First-principles data

| formula | system | functional | remark | projectile depth at 0.1 fs [Å] | projectile depth at 1 fs [Å] | projectile depth at 2 fs [Å] | projectile depth at 2.9 fs [Å] | projectile depth at 4 fs [Å] | projectile depth at 4.5 fs [Å] |
|---|---|---|---|---|---|---|---|---|---|
| (100)-oriented silicon with 13.5 × 10¹⁴ fluorine atoms/cm² added to its bare p(2×2) asymmetric-dimer surface | one impact of a neutral 25 eV H atom, incident along the normal, aimed at a point 0.1 Å from the highest Si atom, on a line that passes 1.30 Å from F 0.8 Å above the top and 1.50 Å from F 0.6 Å above the top, slab at 0 K, depths below the host's highest atom, negative above it | r2SCAN molecular dynamics | the pseudopotentials make the closest collision's repulsion too low; one trajectory, not a mean | -3.34 | -2.71 | -2.08 | -1.45 | -0.80 | -0.69 |